DFT results

| crystal | space group | system | functional | net magnetic moment [μB/atom] |
|---|---|---|---|---|
| MnCoPt | P3m1 | - | DFT (LDA) | 1.62 |
| rhodochrosite (manganese carbonate) | R-3c | under biaxial strain of -1.5% in the (10-10) plane | PBEsol+U | 0.00 |
| GeV4O7 | P63 | - | DFT-r2SCAN | 0.78 |
| LiGdPt6O8 | Pm-3 | - | PBE+U | 0.44 |